Computed values

hydroxylated (101) face of α-cristobalite SiO2 with 4.9 OH nm⁻² present as single silanols, band of the Si-O stretch of OH bonded to Si (mixed with the bend of OH bonded to Si; motion of the slab's own bonds; the lower in wavenumber of 2 such; one mode per cell) at the reacting site before the step O-MoOCl3* + H → O-MoOCl2* + HCl (earlier: MoOCl4 binds at O-H and loses Cl as HCl), cell area 1.6 nm² / r²SCAN+rVV10 (remark: less sure, as it couples to atoms that were held) / participation of the named motion in the band 43 %
NH2/NH-terminated β-Si3N4(10-10) (4.5 NH2 nm⁻², 4.5 NH nm⁻²), band of the antisymmetric Hf-N stretch of N bonded to two C and Hf (mixed with the rock of CH3 bonded to N; one mode per cell) at the reacting site after the step N-H* + Hf(NMe2)4 → N-Hf(NMe2)3* + HNMe2, cell area 1.3 nm² / r²SCAN+rVV10 (remark: the product may have lower forms; less sure, as it couples to atoms that were held) / participation of the named motion in the band 32 %
Ru(0001), with a quarter layer of O in hcp hollows (2×2), band of the skeletal bend at N bonded to two C and two Ru (the higher in wavenumber of 2 such; one mode per cell) at the reacting site after the step SiMe3(NMe2) → SiMe3* + NMe2*, 1.0 nm² cell / r²SCAN+rVV10 (remark: the product may have lower forms) / participation of the named motion in the band 51 %